| formula | method | result |
|---|---|---|
| Si-site As at the junction of amorphous Ti<sub>0.50</sub>(Si,Ge)0.50 with Si<sub>0.5</sub>Ge<sub>0.5</sub> (sample no. 15, layer 1, site no. 1, local environment: 3 Ge, 1 Si) | r2SCAN (unrelaxed) | bulk-to-site segregation energy -0.82 eV; electron Schottky barrier shift Δφ<sub>Bn</sub> -0.540 eV |
| a Σ3 twist (110) grain boundary in Mo with O in hole 1 | r2SCAN (on a learned potential's structure, cutoff ev: 650, mesh ang: 32) | segregation energy per defect -1.54 eV |